Computed values

At the r2SCAN with the coupling to phonons level, Mo3Al2Si4 [C2] shows a Sommerfeld coefficient γ in r2SCAN, with any correction for spin-orbit coupling of 17.21 mJ/(mol K²).
According to Eliashberg theory (on r2SCAN's linear response, with PBEsol's spin-orbit correction), Ti3TlN [Cmcm] has a Sommerfeld coefficient γ in r2SCAN, with any correction for spin-orbit coupling of 11.33 mJ/(mol K²), a superconducting temperature by anisotropic Eliashberg theory in r2SCAN, with any correction for spin-orbit coupling of 0.5 K, an electron-phonon coupling λ of 0.40, a superconducting temperature by isotropic Eliashberg theory of 0.4 K, a London penetration depth without defects in r2SCAN, with any correction for spin-orbit coupling of 76 nm and a coherence length without defects in r2SCAN, with any correction for spin-orbit coupling of 653 nm.
At the r2SCAN with the coupling to phonons level, Al6Ni5 [Immm, No. 71] shows a Sommerfeld coefficient γ in r2SCAN, with any correction for spin-orbit coupling of 13.31 mJ/(mol K²).
According to r2SCAN with the coupling to phonons, Ga5ZnTi4 [P4/m, No. 83] (spin-orbit: if heavy) has a Sommerfeld coefficient γ in r2SCAN, with any correction for spin-orbit coupling of 13.87 mJ/(mol K²).
At the Eliashberg theory (on r2SCAN's linear response, with PBEsol's spin-orbit correction) level, Th2Sb3Se [P4mm, No. 99] shows a Sommerfeld coefficient γ in r2SCAN, with any correction for spin-orbit coupling of 4.04 mJ/(mol K²), a superconducting temperature by anisotropic Eliashberg theory in r2SCAN, with any correction for spin-orbit coupling of 0.0 K, an electron-phonon coupling λ of 0.25, a superconducting temperature by isotropic Eliashberg theory of 0.0 K, a product of λ and the phonons' mean square energy in r2SCAN, with any correction for spin-orbit coupling of 45 meV² and a logarithmic mean energy of the phonons that couple in r2SCAN, with any correction for spin-orbit coupling of 11.9 meV.
At the r2SCAN with the coupling to phonons level, Sc3Ge7 [Cmmm, No. 65] shows a Sommerfeld coefficient γ in r2SCAN, with any correction for spin-orbit coupling of 11.16 mJ/(mol K²).
According to Eliashberg theory (on r2SCAN's linear response, with PBEsol's spin-orbit correction), TaScC2 [R-3m, No. 166] has a Sommerfeld coefficient γ in r2SCAN, with any correction for spin-orbit coupling of 1.66 mJ/(mol K²), a superconducting temperature by anisotropic Eliashberg theory in r2SCAN, with any correction for spin-orbit coupling of 0.0 K, an electron-phonon coupling λ of 0.26, a superconducting temperature by isotropic Eliashberg theory of 0.0 K, a product of λ and the phonons' mean square energy in r2SCAN, with any correction for spin-orbit coupling of 608 meV² and a logarithmic mean energy of the phonons that couple in r2SCAN, with any correction for spin-orbit coupling of 32.5 meV.
According to r2SCAN with the coupling to phonons, Zr8N5 [R-3m, No. 166] has a Sommerfeld coefficient γ in r2SCAN, with any correction for spin-orbit coupling of 27.72 mJ/(mol K²).
At the Eliashberg theory (on r2SCAN's linear response, with PBEsol's spin-orbit correction) level, W3Ti [Immm, No. 71] shows a Sommerfeld coefficient γ in r2SCAN, with any correction for spin-orbit coupling of 10.13 mJ/(mol K²), a superconducting temperature by anisotropic Eliashberg theory in r2SCAN, with any correction for spin-orbit coupling of 0.3 K, an electron-phonon coupling λ in r2SCAN, with any correction for spin-orbit coupling of 0.38, a superconducting temperature by isotropic Eliashberg theory in r2SCAN, with any correction for spin-orbit coupling of 0.2 K, a London penetration depth without defects in r2SCAN, with any correction for spin-orbit coupling of 44 nm and a coherence length without defects in r2SCAN, with any correction for spin-orbit coupling of 2272 nm.
According to r2SCAN with the coupling to phonons, Sc2N [Fd-3m, No. 227] (spin-orbit: if heavy) has a Sommerfeld coefficient γ in r2SCAN, with any correction for spin-orbit coupling of 6.86 mJ/(mol K²).
According to Eliashberg theory (on r2SCAN's linear response, with PBEsol's spin-orbit correction), Pt3La2Si [Pmm2, No. 25] has a Sommerfeld coefficient γ in r2SCAN, with any correction for spin-orbit coupling of 12.40 mJ/(mol K²), a superconducting temperature by anisotropic Eliashberg theory in r2SCAN, with any correction for spin-orbit coupling of 2.3 K, an electron-phonon coupling λ in r2SCAN, with any correction for spin-orbit coupling of 0.61, a superconducting temperature by isotropic Eliashberg theory in r2SCAN, with any correction for spin-orbit coupling of 1.8 K, a spread of the superconducting gap over the Fermi surface in r2SCAN, with any correction for spin-orbit coupling of 72 % and a London penetration depth without defects in r2SCAN, with any correction for spin-orbit coupling of 76 nm.
According to r2SCAN with the coupling to phonons, tetragonal Mo5Si3 [I4/mcm] has a Sommerfeld coefficient γ in r2SCAN, with any correction for spin-orbit coupling of 13.48 mJ/(mol K²).
According to r2SCAN with the coupling to phonons, Ti6ON2 [P-31m, No. 162] has a Sommerfeld coefficient γ in r2SCAN, with any correction for spin-orbit coupling of 17.86 mJ/(mol K²).
According to Eliashberg theory (on r2SCAN's linear response, with PBEsol's spin-orbit correction), Ta4C3 [R3m] has a Sommerfeld coefficient γ in r2SCAN, with any correction for spin-orbit coupling of 3.06 mJ/(mol K²), a superconducting temperature by anisotropic Eliashberg theory in r2SCAN, with any correction for spin-orbit coupling of 0.0 K, an electron-phonon coupling λ of 0.21, a superconducting temperature by isotropic Eliashberg theory of 0.0 K, a product of λ and the phonons' mean square energy in r2SCAN, with any correction for spin-orbit coupling of 380 meV² and a logarithmic mean energy of the phonons that couple in r2SCAN, with any correction for spin-orbit coupling of 24.3 meV.
According to Eliashberg theory (on r2SCAN's linear response, with PBEsol's spin-orbit correction), Pt8LaCaB2 [P6/mmm, No. 191] has a Sommerfeld coefficient γ in r2SCAN, with any correction for spin-orbit coupling of 12.55 mJ/(mol K²), a superconducting temperature by anisotropic Eliashberg theory in r2SCAN, with any correction for spin-orbit coupling of 0.2 K, an electron-phonon coupling λ in r2SCAN, with any correction for spin-orbit coupling of 0.35, a superconducting temperature by isotropic Eliashberg theory in r2SCAN, with any correction for spin-orbit coupling of 0.0 K, a product of λ and the phonons' mean square energy of 151.3 meV² and a logarithmic mean energy of the phonons that couple in r2SCAN, with any correction for spin-orbit coupling of 10.7 meV.
According to r2SCAN with the coupling to phonons, Zr3Sc2N4 [C2/m, No. 12] (spin-orbit: if heavy) has a Sommerfeld coefficient γ in r2SCAN, with any correction for spin-orbit coupling of 9.42 mJ/(mol K²).